DFT results

formula; space group; system; functional; remark; result
double perovskite Sr2InTaO6; -; at 600 K; r2SCAN meta-GGA; -; "lattice thermal conductivity (a) 2.3 W/(m K); lattice thermal conductivity (b) 2.2 W/(m K); lattice thermal conductivity (c) 2.4 W/(m K)"
Mg5Pd10Si16; F-43m; -; r2SCAN + spin-orbit coupling; The undoped crystal's own electrons and holes change the coefficient by 10 μV/K or more up to 10²¹ per cm³ at 300 K, up to 10²¹ at 600 K and up to 10²¹ at 900 K, and the second set's often at heavier doping and lower temperature too. Those values, of which some even have their sign reversed, hang on the overlap, and on giving electrons and holes the same relaxation time. HSE06 gives these bands no gap; "undoped Seebeck coefficient (300 K) -73 μV/K; undoped Seebeck coefficient (600 K) -51 μV/K; undoped Seebeck coefficient (900 K) -44 μV/K"
PMCA Cu2ZnSnS4; -; -; HSE06 + spin-orbit coupling; -; "undoped carriers of each sign (600 K) 3.3e+15 per cm³; undoped carriers of each sign (900 K) 1.7e+17 per cm³"
SrMgRu2O8; P-3m1; -; r2SCAN meta-GGA; has imaginary modes; "most imaginary phonon frequency -80 cm-1; highest phonon frequency 921 cm-1"
Mg3Pt2Au; P4/mmm; -; r2SCAN meta-GGA; -; "plasma energy (a) 6.3 eV; plasma energy (c) 7.6 eV"
Ba2CaSe3; P-3m1; -; r2SCAN+rVV10 and r2SCAN; -; mean longitudinal polar phonon 25 meV
BaSn2; P-3m1; -; HSE06 + spin-orbit coupling; -; "undoped conductivity over relaxation time (a, 300 K) 8.0 ×10¹⁸ per Ω m s; undoped conductivity over relaxation time (a, 600 K) 17 ×10¹⁸ per Ω m s; undoped conductivity over relaxation time (a, 900 K) 26 ×10¹⁸ per Ω m s; undoped conductivity over relaxation time (c, 300 K) 3.0 ×10¹⁸ per Ω m s; undoped conductivity over relaxation time (c, 600 K) 5.8 ×10¹⁸ per Ω m s; undoped conductivity over relaxation time (c, 900 K) 9.2 ×10¹⁸ per Ω m s"
V2C; Pbcn; at 300 K; r2SCAN meta-GGA; "metallic, and in good metals electrons carry most of the heat; the lattice part leaves out scattering by electrons, so may be too high"; "electronic thermal conductivity by Wiedemann Franz at 300 K 15 W/(m K); lattice thermal conductivity (a) 52 W/(m K); lattice thermal conductivity (b) 46 W/(m K); lattice thermal conductivity (c) 58 W/(m K)"